Calculated properties

Formula	Space group	Case	Theory	Result
CuInTlCl₂Br₂	No. 63	-	PET-MAD-S 1.6 (machine-learned potential)	formation energy -0.86 eV per atom
In₄ZnP₄Se	No. 160	(0001)-plane biaxial strain: +1.6%	HSE06	strain normal to the (0001) plane -0.875 %